Calculated properties

According to vdW-DF2, RbInSnBr6 (No. 149) has an effective mass of electrons of 0.92 m_e.

At the r2SCAN+rVV10 level, Li5InO4 (No. 10) shows an effective mass of electrons of 0.52 m_e.

At the DFT (r2SCAN) level, CsRbK2Zn2O4 (No. 38) shows an effective mass of electrons of 0.59 m_e.

At the DFT (r2SCAN) level, ordered Cs0.5Rb1.5S (No. 115) shows an effective mass of electrons of 0.36 m_e.